Q: What does PBEsol+D3 give for In2SeS (Pmn21)?
A: The energy of mixing from InS and InSe in the Pnnm structure is 8.675 meV/atom.